Calculations on the reaction O-H* + Ta(NtBu)(NMe2)3 → O-Ta(NHtBu)(NMe2)3* (Ta(NtBu)(NMe2)3 = (tert-butylimido)tris(dimethylamido)tantalum) at a full inhibitor layer of (dimethylamino)trimethylsilane (bound by SiMe3(NMe2) + H* → SiC3H9* + C2H7N; 0.7 per nm²) on methylated amorphous SiO2 (a model of SiOCH), with 2.8 Si-CH3 and 1.4 OH per nm² (1.45 nm² cell) with rev-vdW-DF2//r2SCAN+rVV10 (remark: not checked against measurements; one patch of a glass that a learned potential made; the slab may have a lower form) yield an ETS − E(separated reactants) of 0.17 eV, an activation energy from the adsorbed state of 1.03 eV, a transition-state destabilization by the inhibitor (positive if raised), inhibited minus uninhibited surface at their respective best sites of 0.90 eV and an energy of the adsorbed products relative to the separated reactants of -1.24 eV.